subsurface N_i beneath Co/Si-terminated CoSi(100), 1.3 N atoms/nm², most stable site 2.15 to 4.3 Å deep | BEEF-vdW on rescaled rev-vdW-DF2 geometries (remark: the same calculation in rev-vdW-DF2 missed its lab check on pure metals; the clean slab may be magnetic) | energy of absorption per N atom from NH<sub>3</sub> gas with release of 3/2 H<sub>2</sub> gas (negative if exothermic): 3.31 eV
gaseous SnH2(OMe), name: dihydrido(methoxo)tin | binary-encounter-Bethe (BEB) theory on G0W0 levels//ωB97X-D3(BJ) (remark: not checked against measurements) | Maxwellian electron-impact ionization rate coefficient at T<sub>e</sub> = 2 eV: 3.8e-16 m³/s | Maxwellian electron-impact ionization rate coefficient at T<sub>e</sub> = 3 eV: 2.7e-15 m³/s | Maxwellian electron-impact ionization rate coefficient at T<sub>e</sub> = 5 eV: 1.6e-14 m³/s | Maxwellian electron-impact ionization rate coefficient at T<sub>e</sub> = 10 eV: 7.6e-14 m³/s
amorphous multicomponent oxide with In, Ga and Zn cations in a mole ratio of 5:1:6, Zn atom (bonded to 4 O; 3.55 Å from the defect) at interstitial H (charge -1; as H on metal; nearest metals Zn at 1.7 Å, In at 1.9 Å, Zn at 2.2 Å, Zn at 3.3 Å and In at 3.5 Å) | DFT-r2SCAN (remark: such values missed their lab check; a learned potential made the glass; usually not the lowest form at this charge) | ⁶⁷Zn quadrupolar coupling constant C_Q: -18.7 MHz | electric-field-gradient (EFG) asymmetry η: 0.34
Si(100)-2×1 with the dangling bond of every dimer atom saturated by one Br, etch step (*Si)2SiBr2 + F2(g) → (*Si)SiBr2F + *SiF (F2 breaking the Si-Si back bond; once the site has reacted with 1 Br2), 1.18 nm² cell | rev-vdW-DF2//r2SCAN+rVV10 (remark: not checked against measurements; includes the strain of a crowded layer; one ligand starts as a bridge to another atom; other bonds change too) | ΔE<sub>rxn</sub> from isolated reactants to product: -7.68 eV